DFT results

- RuNi3Si4 in Pm, -0.5% biaxial strain in the (001) plane: GGA-PBE V/N 12.5 Å³/atom